PBEsol run on MgHg2O3 (space group Immm) finished: E_form = -1.0 eV/atom